Compound  Space group  System  Functional  Remark  Result  experimental value
Sn4GeSiC2  Pm, No. 6  +3% strain applied along the [100] axis  SevenNet-l3i5 (machine-learned potential)  -  strain energy 3.429 meV/atom; axial stress under uniaxial loading (tensile positive) 1.550 GPa  -
Mo3Pt4Co  Cmm2  -  DFT-PBEsol  -  ΔH_f -0.16 eV per atom  -
MnCo2Al  Pm-3m, No. 221  -  DFT-PBEsol  -  total magnetic moment per atom 1.00 μB/atom  MnCo2Al (B2, Pm-3m): saturation moment per atom 0.72 μB (film, 298 K, Brillouin light scattering)
VPb  P213  -  DFT (LDA)  -  ΔH_f 0.44 eV per atom  -
hexagonal strontium nickelate  P6_3/mmc, No. 194  -1.5% strain applied along the [1-100] axis  DFT (r2SCAN)  doubtful  harmonic average of the effective mass of holes over crystal directions 3.763 m_0  -
PbIn2Se2Te2  I-4m2  -  DFT-PBEsol  -  ΔH_f -0.22 eV per atom  -
PtNi2In  I-4m2  -  WC  -  calculated band gap E_g 0.00 eV  -
Ca2Sr2SiGe  P-4m2  -  hybrid DFT (HSE06)  -  lattice parameter a 5.252 Å; cell parameter along the c axis 7.421 Å; ρ 2.888 g/cm3; average nearest-neighbor distance 3.212 Å; shortest bond length from Ca to its first coordination sphere 3.210 Å; maximum first-shell bond length around calcium 3.221 Å  -
MgPb3Sn2Se6  P3m1, No. 156  +2% strain applied along the [11-20] axis  hybrid DFT (HSE06)  -  calculated smallest direct gap 0.389 eV  -
NiCr2SnO6  R3  +1.5% biaxial strain in the (11-20) plane  hybrid DFT (HSE06)  -  calculated band gap E_g 4.10 eV  -
Ag3LaAs2  P-3m1, No. 164  -  GW (G₀W₀@HSE06)  -  absorption edge at α = 10 μm⁻¹ 1.087 eV; reflectance (589 nm) 50.04 %; real part of the complex refractive index at 589 nm 3.922; k at 589 nm 2.678; real part of the complex refractive index at 193 nm 1.525; k at 193 nm 1.909  -
AsPO4  I4_1/a, No. 88  at 6 GPa  mTASK  -  calculated band gap E_g 4.26 eV  -